DFT results

the splitting of SiH3SiH2SiH2* into SiH3SiH2* and SiH2* on the NiSi2(111) surface with silicon as the outermost layer was studied in r2SCAN+rVV10//rev-vdW-DF2 (remark: the same calculation in rev-vdW-DF2 missed its lab check), where its activation barrier from the adsorbed reactant equals 0.74 eV.

Within RPBE, hcp-Ru STGB (10-12)[1-210] with Mo solute (A = 0.69 nm² per solute) (remark: only its sign in r2SCAN was checked against measurements) is found to have a Rice-Wang change in the work of separation per solute atom (negative if embrittling) (solute left where the cleavage finds it) of 0.10 eV.

Al segregant at the Ta-terminated Cu(111)/WC-type TaN(0001) coincidence interface (substitution at the most open Cu site, coverage one solute per 0.66 nm², 4 and 3 surface cells matched, relative rotation 30°, TaN strained -0.6% and -0.6%) was studied in r2SCAN meta-GGA (remark: not checked against measurements; an idealized interface, with no sites tried inside the TaN), where its segregation energy from a substitutional site in bulk Cu (negative if bound) equals 0.00 eV.

the gas-phase dissociative electron attachment e⁻ + SnMe2Cl2 → SnMeCl2 + CH3⁻ was studied in ωB97M-V//ωB97X-D3(BJ) (remark: not checked against measurements), where its thermochemical threshold energy at 0 K equals 2.87 eV.